AlSr6Zn [Pmmm, no. 47] was studied in EV93, where its density of states N(E) averaged over approximately EF ± 0.4 eV equals 0.977 states/eV per atom.